AM05 gives Y3CuSnSeS6 (P1) (close pair) (remark: doubtful: it includes the strain energy of another functional's geometry) a pair interaction energy E_int (negative values indicate attraction) of -0.157 eV.
PET-OMAD-S (machine-learned potential) gives YFe4P10Se2 (Imm2) (close pair) a pair interaction energy E_int (negative values indicate attraction) of 0.319 eV.
DFT-PBEsol gives Mg2Cu4Si2S2SbTe5 (P1) (middle pair) a pair interaction energy E_int (negative values indicate attraction) of -0.010 eV.
BEEF-vdW gives Mg11AuZn2Ga2 (P1) (far pair) (remark: doubtful: it includes the strain energy of another functional's geometry) a pair interaction energy E_int (negative values indicate attraction) of -0.084 eV.
PET-OMat-S+D3(BJ) (machine-learned potential) gives Zn8AgSe9 (R3m) (far pair) a pair interaction energy E_int (negative values indicate attraction) of 0.532 eV.
DFT-HSE06 gives La6In2Au10Ag3Ga9 (C2) (close pair) (remark: doubtful: it includes the strain energy of another functional's geometry) a pair interaction energy E_int (negative values indicate attraction) of 0.159 eV.
DFT-r2SCAN gives InSn5O3F3Br3 (P1) (close pair) (remark: doubtful: it includes the strain energy of another functional's geometry) a pair interaction energy E_int (negative values indicate attraction) of -0.606 eV.
TM gives YCd7Se8 (Fmm2) (close pair) (remark: doubtful: it includes the strain energy of another functional's geometry) a pair interaction energy E_int (negative values indicate attraction) of 0.877 eV.
vdW-DF-cx predicts that Sn6Ge14As (Cm) (middle pair) (remark: doubtful: it includes the strain energy of another functional's geometry) has a pair interaction energy E_int (negative values indicate attraction) of 0.368 eV.
vdW-DF-cx predicts that Ni2B2ClF9 (P1) (close pair) (remark: not the ground state; doubtful: it includes the strain energy of another functional's geometry) has a pair interaction energy E_int (negative values indicate attraction) of 0.655 eV.
r2SCAN+D3(BJ) gives In2CdGa5Se6S2 (Cm) (middle pair) a pair interaction energy E_int (negative values indicate attraction) of 0.135 eV.
DFT-HSE06 gives Sr3Hf3HO8 (P1) (close pair) (remark: doubtful: it includes the strain energy of another functional's geometry) a pair interaction energy E_int (negative values indicate attraction) of -1.393 eV.
DFT (LDA) gives Mg3Zn18S9P2Te10 (Cm) (far pair) (remark: doubtful: it includes the strain energy of another functional's geometry) a pair interaction energy E_int (negative values indicate attraction) of 0.005 eV.
SevenNet-0+D3(BJ) (machine-learned potential) predicts that Mg7ReC12 (P1) (middle pair) has a pair interaction energy E_int (negative values indicate attraction) of -0.035 eV.
HSE12s predicts that Ba6Cu3Al2Ga19 (P1) (close pair) (remark: doubtful: it includes the strain energy of another functional's geometry) has a pair interaction energy E_int (negative values indicate attraction) of 0.149 eV.
DFT-PBEsol gives Cd3Hg2ZnSbSe5 (P1) (close pair) (remark: doubtful) a pair interaction energy E_int (negative values indicate attraction) of -0.616 eV.
DFT-HSE06 predicts that Be2Cu4Sn2PS7 (Imm2) (close pair) (remark: doubtful: it includes the strain energy of another functional's geometry) has a pair interaction energy E_int (negative values indicate attraction) of 0.169 eV.
r2SCAN+D3(BJ)-ATM gives Mg5Pt20Zn13Sn2 (C2/m) (middle pair) (remark: doubtful) a pair interaction energy E_int (negative values indicate attraction) of -0.009 eV.
mBEEF gives a 2D sheet of Ta3Mo3S5NSe6 (far pair) (remark: doubtful: it includes the strain energy of another functional's geometry) a pair interaction energy E_int (negative values indicate attraction) of -0.150 eV.
DFT-PBEsol gives Sc6FeRu8Sn3 (Cm) (middle pair) (remark: doubtful: the reference from which the result counts may be unsound) a pair interaction energy E_int (negative values indicate attraction) of -0.014 eV.
DFT-HSE06 gives Zr6V5BiC2 (R3m) (far pair) (remark: doubtful: it includes the strain energy of another functional's geometry) a pair interaction energy E_int (negative values indicate attraction) of 0.720 eV.
SevenNet-0 (machine-learned potential) gives Sr4CaB3PN5 (Pm) (middle pair) (remark: doubtful: the cells may differ in a second way, such as a distortion that only some of them made, so their differences needn't come from the stated change) a pair interaction energy E_int (negative values indicate attraction) of -0.773 eV.
PBEsol+D3(BJ) predicts that In2Ga6AsSe7 (P1) (close pair) (remark: doubtful: it includes the strain energy of another functional's geometry) has a pair interaction energy E_int (negative values indicate attraction) of -0.493 eV.
DFT-r2SCAN predicts that Mn4InCo7Si4 (Fd-3m) (far pair) (remark: doubtful) has a pair interaction energy E_int (negative values indicate attraction) of 0.132 eV.